HSE06 run on Sb_Si at the N_2O≡Si• dangling-bond site near the Si4O5N2/Si(001) interface, d_int = 4.1 Å (in a-Si4O5N2, from interface #1) (remark: one site in one model; not checked against measurements) finished: passivation reaction energy (negative if exothermic) exchanging atoms with rhombohedral Sb and Si (Fermi level at mid-gap of Si) = 2.48 eV